DFT results

Sc3YS4 in Pm-3m by hybrid DFT (HSE06) (remark: doubtful: it includes the strain energy of another functional's geometry) -> energy of mixing ΔE_mix (reference states: ScS and YS, both in space group Fm-3m) 33.09 meV atom⁻¹